DFT results

1. B4N3As (No. 25): PBE+D3(BJ) volume 10.9 Å³/atom
2. AlGaSb2 (No. 115), +3% uniaxial strain along [110], other dimensions held: DFT-PBE mean distance to the nearest neighbour 2.720 Å, shortest distance from Ga to its first shell of neighbours 2.721 Å, longest distance from Ga to its first shell of neighbours 2.721 Å